According to HSE, Hg<sub>2</sub>CdMgSeTe<sub>3</sub> (Cm, No. 8) (remark: doubtful: it includes the strain energy of another functional's geometry) has a MgCd<sub>3</sub>SeTe<sub>3</sub>–MgHg<sub>3</sub>SeTe<sub>3</sub> mixing energy (Cm endmembers as reference) of -4.231 meV atom⁻¹.

According to WC, HgCd<sub>2</sub>MgSeTe<sub>3</sub> (Cm, No. 8) (remark: doubtful: it includes the strain energy of another functional's geometry) has a MgCd<sub>3</sub>SeTe<sub>3</sub>–MgHg<sub>3</sub>SeTe<sub>3</sub> mixing energy (Cm endmembers as reference) of -0.445 meV atom⁻¹.